Computed values

PBEsol gives tetragonal HfNb<sub>2</sub>Ru<sub>3</sub> (P4/mmm) a formation energy from the elements of -0.4 eV per atom.

r2SCAN predicts that monoclinic Ta<sub>2</sub>NbRu<sub>6</sub>Pt<sub>3</sub> (C2/m) has a formation energy from the elements of -0.5 eV per atom.

HSE06 gives tetragonal Hf<sub>3</sub>TaC<sub>2</sub>N<sub>2</sub> (P4/mmm) a formation energy from the elements of -1.3 eV per atom.

PBEsol predicts that Zr2PdNiZn2In2 (P-4m2) has a formation energy from the elements of -0.4 eV per atom.

RPA@r²SCAN gives rhombohedral CaGa<sub>2</sub>P<sub>2</sub>O<sub>7</sub> (R32) a formation energy from the elements of -2.2 eV per atom.

rVV10 predicts that trigonal Hf<sub>2</sub>SnS<sub>4</sub>Se<sub>2</sub> (P-3m1) has a formation energy from the elements of -1.2 eV per atom.

r2SCAN predicts that orthorhombic La<sub>2</sub>Co<sub>4</sub>AsP<sub>3</sub> (Amm2) has a formation energy from the elements of -1.0 eV per atom.

vdW-DF-cx predicts that orthorhombic NbWS<sub>4</sub> (Amm2) has a formation energy from the elements of -1.1 eV per atom.

HSE06 predicts that tetragonal AlHfPd<sub>2</sub> (P4/mmm) has a formation energy from the elements of -0.9 eV per atom.

PET-OMat-S (machine-learned potential) gives tetragonal Al<sub>2</sub>SiTe (I-42d) a formation energy from the elements of -0.1 eV per atom.

PET-MAD-S 1.6 (machine-learned potential) predicts that orthorhombic Sc<sub>2</sub>PdCuAl<sub>4</sub> (Amm2) has a formation energy from the elements of -0.6 eV per atom.

AM05 gives orthorhombic Ta<sub>3</sub>Ru<sub>4</sub>Al (Cmmm) (remark: doubtful: it includes the strain energy of another functional's geometry) a formation energy from the elements of -0.5 eV per atom.

r2SCAN gives tetragonal Cu<sub>2</sub>InGa (P4/mmm) a formation energy from the elements of 0.1 eV per atom.

MACE-MPA-0 (machine-learned potential) gives rhombohedral BaPdNiAl (R3m) a formation energy from the elements of -0.5 eV per atom.

optPBE-vdW predicts that Y2Cu3Zn (Cm) (remark: doubtful: it includes the strain energy of another functional's geometry) has a formation energy from the elements of -0.3 eV per atom.

PET-OMat-S (machine-learned potential) predicts that trigonal CaEu<sub>3</sub>Sn<sub>8</sub> (P-3m1) has a formation energy from the elements of -0.5 eV per atom.

PBEsol gives W4Ag (I4/mmm) a formation energy from the elements of 0.4 eV per atom.

HSE06 predicts that Sc2HfZnN (P4/mmm) (remark: doubtful: it includes the strain energy of another functional's geometry) has a formation energy from the elements of -1.0 eV per atom.

HSE06 predicts that orthorhombic Ti<sub>2</sub>TaSn (Ama2) (remark: doubtful: it includes the strain energy of another functional's geometry) has a formation energy from the elements of -0.2 eV per atom.

r2SCAN predicts that tetragonal MgHg<sub>4</sub>S<sub>5</sub> (I-4m2) has a formation energy from the elements of -0.5 eV per atom.

r²SCAN+rVV10 predicts that half-Heusler HfCoBi (F-43m) has a formation energy from the elements of -0.4 eV per atom.

r2SCAN gives tetragonal Ti<sub>4</sub>CuGa (I422) a formation energy from the elements of -0.2 eV per atom.

LDA predicts that tetragonal KNa<sub>4</sub>CuO<sub>2</sub>Se (P4/mmm) has a formation energy from the elements of -1.2 eV per atom.

SCAN gives tetragonal LiZn<sub>2</sub>GaSe<sub>4</sub> (I-42m) (remark: doubtful: it includes the strain energy of another functional's geometry) a formation energy from the elements of -0.9 eV per atom.

OFR2 gives orthorhombic Nb<sub>4</sub>Mo<sub>3</sub>Pt (Pmmm) a formation energy from the elements of -0.2 eV per atom.

HSE06 gives Pd5PtAg2 (P2/m) a formation energy from the elements of 0.0 eV per atom.

LDA gives orthorhombic Li<sub>3</sub>TaSe<sub>2</sub>Te<sub>2</sub> (Cmm2) (remark: doubtful: it includes the strain energy of another functional's geometry) a formation energy from the elements of -0.8 eV per atom.

PBEsol gives tetragonal Rb<sub>2</sub>K<sub>2</sub>Na<sub>4</sub>SeS<sub>3</sub> (I4mm) a formation energy from the elements of -1.1 eV per atom.

optB88-vdW predicts that tetragonal CsRbCd<sub>2</sub>Bi<sub>2</sub> (P4mm) (remark: doubtful: it includes the strain energy of another functional's geometry) has a formation energy from the elements of -0.4 eV per atom.

r²SCAN+rVV10 predicts that tetragonal TiNiPd<sub>2</sub> (P4/mmm) has a formation energy from the elements of -0.6 eV per atom.

TM predicts that tetragonal ZrMoN (P4/nmm) (remark: doubtful: it includes the strain energy of another functional's geometry) has a formation energy from the elements of -1.2 eV per atom.

HSE06 gives HfAuAl (F-43m) a formation energy from the elements of -0.6 eV per atom.